First-principles data

With RPBE, we obtain for a single Rh adatom at a B-type step on Rh(111) with Ni in every other edge site (remark: the program warned about an electronic state; functionals disagree on its spin; the slab's magnetism may be an artefact; the added element's arrangement is assumed) an adsorption energy difference between the foot of the step and the terrace (step minus terrace, negative if the step is favored) of -0.731 eV.